{"formula": "orthorhombic IrAlO4", "sg": "#65", "xc": "r2SCAN meta-GGA", "elastic stiffness C44 [GPa]": 162, "elastic stiffness C55 [GPa]": 110, "elastic stiffness C66 [GPa]": 56.5}
{"formula": "rhombohedral Al4PtCeGe2", "sg": "#166", "xc": "r2SCAN meta-GGA", "cerium 5d density of states at the Fermi energy per eV per cerium atom": 0.20, "cerium 4f density of states at the Fermi energy per eV per cerium atom": 0.82, "platinum 5d density of states at the Fermi energy per eV per platinum atom": 0.077, "aluminum 3p density of states at the Fermi energy per eV per aluminum atom": 0.13, "germanium 4s density of states at the Fermi energy per eV per germanium atom": 0.006, "germanium 4p density of states at the Fermi energy per eV per germanium atom": 0.13}
{"formula": "Rb2AgBr3", "sg": "Pnma", "xc": "r2SCAN+rVV10", "hole effective mass along the b axis [m₀]": 3.1, "hole effective mass along [100] [m₀]": 45}
{"formula": "monoclinic NbHfCa2N4", "sg": "#10", "xc": "r2SCAN meta-GGA", "elastic stiffness C46 [GPa]": 11.4}